Calculated properties

orthorhombic perovskite ZnGeO3(100) surface, 7.6 Å thick | HSE12s | CBM depth below vacuum 4.3 eV